Calculations on Na3TlF6 (P21/c) with r2SCAN, of the electrons alone, at long wavelengths yield a refractive index n of 1.459 and a birefringence magnitude of 0.019.
Calculations on corundum-type Mg$_{4}$O$_{9}$Ta$_{2}$ (P$\bar{3}$c1) with r2SCAN, of the electrons alone, at long wavelengths yield a refractive index n of 1.895 and a birefringence magnitude of 0.019.
When WO3 (P21/c) is measured, the refractive index is 2.3 and the size of the birefringence is 0.42 (single crystal, 298 K, maximum birefringence, modified Chaulnes method). With r2SCAN, of the electrons alone, at long wavelengths, we obtain for WO3 (P63/m) a refractive index n of 1.853 and a birefringence magnitude of 0.125.
Calculations on Cs$_{2}$O$_{4}$TlV (Imm2) with r2SCAN, of the electrons alone, at long wavelengths yield a refractive index n of 1.877 and a birefringence magnitude of 0.069.
With r2SCAN, of the electrons alone, at long wavelengths, we obtain for InTiTaO6 (P42nm) a refractive index n of 2.331 and a birefringence magnitude of 0.084.
With r2SCAN, of the electrons alone, at long wavelengths, we obtain for CaF6Si (#146) a refractive index n of 1.391 and a birefringence magnitude of 0.012.
Calculations on LuAsO4 (I41/amd) with r2SCAN, of the electrons alone, at long wavelengths yield a refractive index n of 1.852 and a birefringence magnitude of 0.118.
With r2SCAN, of the electrons alone, we obtain for LaSe$_{2}$Tl (R$\bar{3}$m) a refractive index n of 2.627 and a birefringence magnitude of 0.022.
With r2SCAN, of the electrons alone, at long wavelengths, we obtain for Cl$_{3}$CsLi$_{2}$ (Imm2) a refractive index n of 1.589 and a birefringence magnitude of 0.007.
Calculations on AgF$_{5}$MgPb (Pm) with r2SCAN, of the electrons alone, at long wavelengths yield a refractive index n of 1.715 and a birefringence magnitude of 0.092.
With r2SCAN, of the electrons alone, at long wavelengths, we obtain for Ba$_{3}$CdNb$_{2}$O$_{9}$ (barium cadmium niobate) (P$\bar{3}$m1) a refractive index n of 2.149 and a birefringence magnitude of 0.033.
As measured, O8RbS2Sc (phase not stated) has a refractive index of 1.55 (single crystal, at 589 nm, greatest principal value). With r2SCAN, of the electrons alone, at long wavelengths, we obtain for O$_{8}$RbS$_{2}$Sc (P$\bar{3}$) a refractive index n of 1.591 and a birefringence magnitude of 0.034.
Calculations on Ac$_{2}$HfMgO$_{6}$ (P2$_{1}$/c) with PBEsol, of the electrons alone, at long wavelengths yield a refractive index n of 2.174 and a birefringence magnitude of 0.022.
In the lab, B2O3 (amorphous, glass) shows a refractive index of 1.447 (at 589 nm). In the lab, B2O3 (hexagonal, P3121) shows a size of the birefringence of 0.033. With PBEsol, of the electrons alone, at long wavelengths, we obtain for B2O3 (P32) a refractive index n of 1.753 and a birefringence magnitude of 0.002.
With r2SCAN, of the electrons alone, at long wavelengths, we obtain for Cl$_{4}$CuGa (P$\bar{4}$2c) a refractive index n of 1.781 and a birefringence magnitude of 0.068.
With r2SCAN, of the electrons alone, at long wavelengths, we obtain for In$_{2}$MgO$_{8}$Pb$_{4}$ (P$\bar{1}$) a refractive index n of 2.360 and a birefringence magnitude of 0.122.
As measured, PbClF (P4/nmm) has a refractive index of 2.1 (matlockite, at 589 nm). With r2SCAN, of the electrons alone, at long wavelengths, we obtain for matlockite (lead chloride fluoride) (P4/nmm) a refractive index n of 2.071 and a birefringence magnitude of 0.128.
Calculations on CsO$_{2}$Tl (C2/c) with r2SCAN, of the electrons alone, at long wavelengths yield a refractive index n of 1.886 and a birefringence magnitude of 0.336.
Calculations on Ba(SCN)$_{2}$ (barium thiocyanate) (Pmn2$_{1}$) with r2SCAN, of the electrons alone, at long wavelengths yield a refractive index n of 1.738 and a birefringence magnitude of 0.395.
With r2SCAN, of the electrons alone, at long wavelengths, we obtain for NaSCN (sodium sulfocyanate) (Pnma) a refractive index n of 1.633 and a birefringence magnitude of 0.246.
With r2SCAN, of the electrons alone, at long wavelengths, we obtain for ordered Ba$_{0.5}$Sr$_{0.5}$O (R$\bar{3}$m) a refractive index n of 1.934 and a birefringence magnitude of 0.002.
Calculations on B$_{2}$BaH$_{2}$O$_{4}$ (C2/m) with r2SCAN, of the electrons alone, at long wavelengths yield a refractive index n of 1.646 and a birefringence magnitude of 0.163.
Calculations on KLuO$_{2}$ (R$\bar{3}$m) with r2SCAN, of the electrons alone, at long wavelengths yield a refractive index n of 1.851 and a birefringence magnitude of 0.142.
Calculations on Cl$_{2}$CsF$_{2}$K (I4mm) with r2SCAN, of the electrons alone, at long wavelengths yield a refractive index n of 1.582 and a birefringence magnitude of 0.355.
With r2SCAN, of the electrons alone, at long wavelengths, we obtain for CsRhS2 (R-3m) a refractive index n of 3.030 and a birefringence magnitude of 0.907.
Calculations on B$_{23}$Bi$_{8}$GaS$_{48}$ (P1) with r2SCAN, of the electrons alone, at long wavelengths yield a refractive index n of 2.325 and a birefringence magnitude of 0.468.
With r2SCAN, of the electrons alone, at long wavelengths, we obtain for Sr3O(O2)2 (C2/m) a refractive index n of 1.805 and a birefringence magnitude of 0.079.
Calculations on BaCuS$_{3}$Y (Cmcm) with r2SCAN, of the electrons alone yield a refractive index n of 2.456 and a birefringence magnitude of 0.159.
Calculations on KLi$_{6}$O$_{6}$Ta (R$\bar{3}$m) with r2SCAN, of the electrons alone, at long wavelengths yield a refractive index n of 1.786 and a birefringence magnitude of 0.030.
With r2SCAN, of the electrons alone, at long wavelengths, we obtain for TiOF$_{2}$ (titanyl fluoride) (P2/m) a refractive index n of 1.891 and a birefringence magnitude of 0.547.
With r2SCAN, of the electrons alone, at long wavelengths, we obtain for K$_{2}$SnF$_{6}$ (dipotassium hexafluorostannate) (P4$_{2}$/mnm) a refractive index n of 1.353 and a birefringence magnitude of 0.011.
Calculations on NaNdO$_{6}$Ti$_{2}$ (P$\bar{1}$) with r2SCAN, of the electrons alone, at long wavelengths yield a refractive index n of 2.366 and a birefringence magnitude of 0.067.